Simulation summary

Calculations on the third TS of the aqueous AlCl2(H2O)-PH2 + H3PO4 reaction (Al-P bond-breaking pathway, cluster model of AlP) (3 further explicit waters, etchant at 1 mol/L, a path on which the metal first binds the new group; at this point: H transfer) with B3LYP-D4/C-PCM yield an Al–P distance to the leaving group of 2.557 angstrom and an abs(ν_imag) of 578 1/cm.